Calculated properties

## Na3TaO4 (C2/m)
r²SCAN results
E$_{form}$: -2.52 eV/atom

## BaAu$_2$S$_8$O$_{28}$ (I422, no. 97)
r2SCAN+rVV10 results
E$_{form}$: -1.27 eV/atom

## Na2LuInO4 (C2/m)
r2SCAN+rVV10 results
E$_{form}$: -2.50 eV/atom

## LiTh$_2$N$_3$ (Immm, no. 71)
r2SCAN+rVV10 results
E$_{form}$: -1.59 eV/atom

## Ba$_2$AlNbO$_6$ (R-3m, no. 166)
r²SCAN results
E$_{form}$: -3.20 eV/atom

## TiGeO$_4$ (Pnc2, no. 30)
r²SCAN results
E$_{form}$: -2.54 eV/atom

## rock-salt HoP
r²SCAN results
E$_{form}$: -1.87 eV/atom

## GaTeCl (P6$_3$mc, no. 186)
r2SCAN+D4 results
E$_{form}$: -0.85 eV/atom

## PdAu$_2$Hg (P4/mmm, no. 123)
r²SCAN results
E$_{form}$: -0.13 eV/atom

## KCdAs$_3$O$_6$ (P3, no. 143)
r²SCAN results
E$_{form}$: -1.35 eV/atom

## LaSbTe (P4/nmm, no. 129)
r2SCAN+rVV10 results
E$_{form}$: -1.49 eV/atom

## NaZrReH$_6$ (P6$_3$mc, no. 186)
r²SCAN results
E$_{form}$: -0.33 eV/atom

## Zr2Te3Br (R3m)
rev-vdW-DF2 results
E$_{form}$: -0.96 eV/atom

## TlGe3TeI5 (P3m1)
optB86b-vdW results
E$_{form}$: -0.29 eV/atom

## Na$_2$PbSn (R3m, no. 160)
r2SCAN+rVV10 results
E$_{form}$: -0.18 eV/atom

## InSnO$_2$ (I4/mmm, no. 139)
r²SCAN results
E$_{form}$: -1.46 eV/atom

## LiInO2 (R-3m)
HSE06 results
E$_{form}$: -1.75 eV/atom

## ThSc$_3$PbBi$_3$ (R3m, no. 160)
PBEsol results
E$_{form}$: -0.60 eV/atom

## Zr$_2$N$_2$S (P-3m1, no. 164)
HSE06 results
E$_{form}$: -1.87 eV/atom

## InTe (P6$_3$/mmc, no. 194)
r2SCAN+rVV10 results
E$_{form}$: -0.38 eV/atom
lab value: InTe (I4/mcm): formation enthalpy = -17.2 kcal/mol (298 K)

## K$_2$ThO$_3$ (C2/c, no. 15)
r²SCAN results
E$_{form}$: -2.81 eV/atom

## KNa$_2$VO$_4$ (P2$_1$/m, no. 11)
r²SCAN results
E$_{form}$: -2.34 eV/atom

## LaIn$_3$ (Pm-3m, no. 221)
r2SCAN+rVV10 results
E$_{form}$: -0.60 eV/atom
lab value: formation enthalpy = -49.94 kcal/mol (AuCu3 type, 298 K, DTA)

## AgLuS$_2$ (R-3m, no. 166)
r2SCAN+rVV10 results
E$_{form}$: -1.50 eV/atom

## K$_3$AuSn$_4$ (Pmmn, no. 59)
r²SCAN results
E$_{form}$: -0.39 eV/atom

## NaZn$_3$ScO$_5$ (P3m1, no. 156)
HSE06 results
E$_{form}$: -2.10 eV/atom

## SrMgIn$_6$ (Fm-3m, no. 225)
r²SCAN results
E$_{form}$: -0.20 eV/atom

## matlockite-type LaOCl
optB86b-vdW results
E$_{form}$: -3.41 eV/atom
lab value: formation enthalpy = -1018.8 kJ/mol (tetragonal, 298 K)

## Zr2NCl2 (P-3m1)
r²SCAN results
E$_{form}$: -1.96 eV/atom

## Si2As6O7 (R-3)
r²SCAN results
E$_{form}$: -1.40 eV/atom

## Sc$_3$AlB (Pm-3m, no. 221)
r²SCAN results
E$_{form}$: -0.34 eV/atom

## NaMgSb (P4/nmm)
r²SCAN results
E$_{form}$: -0.66 eV/atom